Calculated properties

formula	case	theory	shortest Cl–Ru distance between the molecule and the surface (Cl in the molecule, Ru in the surface) [Å]	shortest Mo–Ru distance between the molecule and the surface (Mo in the molecule, Ru in the surface) [Å]	precursor Mo height above the top non-hydrogen atom of the undisturbed layer [Å]	adsorbate net charge from Bader analysis [e]
bare ruthenium(0001)	MoCl5 adsorbed on a full inhibitor layer of (dimethylamino)trimethylsilane (bound by SiMe3(NMe2) → SiC5H14N* + ½ H2; 1.9 per nm²), less one molecule per cell,, supercell area of 1.57 nm²	r2SCAN+rVV10	2.42	2.43	-2.4	-1.32